First-principles data

Calculations on half-Heusler AlLiSi with r2SCAN meta-GGA yield a magnetic moment of 0.00 μB per atom.